Calculated properties

With PBEsol, we obtain for the (100) surface of In3P2Sb (space group I-4m2) (4.4 Å film) an EA of 3.79 eV.
Calculations on the (11-20) ordered HgSe0.5Te0.5 surface (space group P3m1) (4.5 Å film) with PBEsol yield an EA of 3.77 eV.
With r²SCAN, we obtain for the (001) iridium monosilicide surface (space group P213) (4.7 Å film) an EA of 4.73 eV.
With PBE, we obtain for the (110) surface of Ti2N2O (space group Cmc21) (10.4 Å film) (remark: doubtful: the cells may differ in a second way, such as a distortion that only some of them made, so their differences needn't come from the stated change) an EA of 2.65 eV.